DFT results

Calculations on the Si_2O≡Si• dangling bond with added SH, near the HfSiO4/Si(001) interface (depth 0.6 Å in the Si, lower (001) face against HfSiO4, interface 2) with r²SCAN (remark: one site in one model; the site was built around H, so may be tight; a lower structure may be missing; not checked against measurements) yield a passivation reaction energy (negative if exothermic) exchanging atoms with orthorhombic S8 and H2 molecules (Fermi level at mid-gap of Si) of -1.33 eV and an energy of the passivation reaction consuming H2S and liberating 1/2 H2, for a Fermi level in the middle of the Si gap (negative values exothermic) of -1.04 eV.